[HSE06] CoRh in I4₁/amd: net magnetic moment = 1.55 μB per atom
[rVV10] ReWMo₃S₉Te in Cm: net magnetic moment = 0.03 μB per atom
[r2SCAN] Ni₂Pt₇ (112̄0) in P3̄1m, 7.1-Å-thick slab: net magnetic moment = 0.50 μB per atom
[HSE03] In₄Fe₃ in C2/m: net magnetic moment = 1.09 μB per atom
[r²SCAN+rVV10] Mn3Cu4Ge2 in P-62m, (10-10) surface, 17.9 Å film: net magnetic moment = 1.25 μB per atom
[r²SCAN+rVV10] PtNi₂F₈ (001) in C2/m, 12.5-Å-thick slab (remark: not the ground state): net magnetic moment = 0.36 μB per atom
[vdW-DF2] Rb2Co2NiS4 in Fmmm, (110) surface, 9.8 Å film: net magnetic moment = 0.33 μB per atom
[MS0] MnFe2Ni in P3m1: net magnetic moment = 2.53 μB per atom
[PBEsol] Cs4RuO4 in I4/m, (100) surface, 4.3 Å film (remark: not the ground state): net magnetic moment = 0.22 μB per atom
[PBEsol] Co₄Cr (110) in I4/m, 7.7-Å-thick slab (remark: doubtful): net magnetic moment = 0.85 μB per atom
[PBEsol+SOC] Fe₂VSc (110) in P4/mmm, 6.2-Å-thick slab (remark: doubtful): net magnetic moment = 0.31 μB per atom
[mBEEF] TlSmSe₂ (112̄0) in R3̄m, 4.2-Å-thick slab: net magnetic moment = 1.25 μB per atom
[PBEsol] IrFe₂ (010) in Cmcm, 13.2-Å-thick slab (remark: not the ground state; doubtful): net magnetic moment = 0.44 μB per atom
[TM] FeSeF in P3m1: net magnetic moment = 0.96 μB per atom
[HSE06] V₂OF₄ in C2/c: net magnetic moment = 0.57 μB per atom
[r2SCAN] Ti7FeCo5 in Cm (remark: doubtful): net magnetic moment = 0.18 μB per atom
[PBEsol] AlPd₈Fe₂ (100) in C2/m, 6.6-Å-thick slab: net magnetic moment = 0.76 μB per atom
[PBEsol] MnPtPdNi5 in P4/mmm: net magnetic moment = 0.74 μB per atom
[HSE12] EuAl2Ge2 in P-3m1, (11-20) surface, 6.3 Å film: net magnetic moment = 1.40 μB per atom
[HSE06] Au₃Mn in I4/mmm: net magnetic moment = 1.15 μB per atom
[HSE06] TbMg in Pm3̄m: net magnetic moment = 3.45 μB per atom
[r²SCAN+rVV10] post-perovskite CoNaF₃ (110), 11.4-Å-thick slab: net magnetic moment = 0.60 μB per atom
[r²SCAN+rVV10] Cu₄Ni₃ (001) in C2/m, 5.2-Å-thick slab: net magnetic moment = 0.31 μB per atom
[PBEsol] Ni₃Fe₃Co₂ in P4mm: net magnetic moment = 1.54 μB per atom
[LDA] CoCrP (010) in Pnma, 5.2-Å-thick slab (remark: doubtful: the run may have ended in a false, metastable or unconverged electronic or spin state): net magnetic moment = 0.00 μB per atom
[r²SCAN+rVV10] FeRuTiGe (110) in F4̄3m, 4.2-Å-thick slab (remark: doubtful): net magnetic moment = 0.38 μB per atom
[PBEsol] RuTl₂Cl₂Br₄ (110) in C2/m, 17.0-Å-thick slab: net magnetic moment = 0.22 μB per atom
[PBEsol] GaNiCoTi (110) in F4̄3m, 4.1-Å-thick slab: net magnetic moment = 0.00 μB per atom
[HISS] CrPdP in P-62m, (10-10) surface, 16.4 Å film: net magnetic moment = 1.09 μB per atom
[LDA] AlRu₄Ge₅ in Amm2: net magnetic moment = 0.00 μB per atom
[LDA] Ni₅Co₆Ir (001) in Immm, 15.7-Å-thick slab: net magnetic moment = 1.17 μB per atom
[PBEsol] PuCaO₄ (112̄0) in R3̄m, 3.8-Å-thick slab: net magnetic moment = 0.33 μB per atom